First-principles data

At the r²SCAN+rVV10 level, an Ir monomer on bare ZrN(100) (remark: this method missed its lab check on barriers; the program warned about an electronic state) shows a lowest hopping diffusion barrier of 0.817 eV.
According to RPBE, a single Sn adatom on Zr(0001) (remark: the same calculation in r2SCAN+rVV10 missed its lab check on barriers; the program warned about an electronic state; the slab's magnetism may be an artefact) has a lowest hopping diffusion barrier of 0.103 eV.
At the GGA-PBEsol level, a single adsorbed tungsten atom on (111)-oriented aluminum strained 1.5% in biaxial tension (remark: not checked against measurements) shows a lowest hopping diffusion barrier of 0.544 eV and an activation energy for adatom exchange with a surface atom of 0.125 eV.
According to r²SCAN+rVV10, a lone Cu adatom on two epitaxial Ag monolayers strained to the in-plane lattice of the underlying Pt(111) (remark: not checked against measurements; the slab's magnetism may be an artefact; the added element's arrangement is assumed) has a lowest hopping diffusion barrier of 0.056 eV.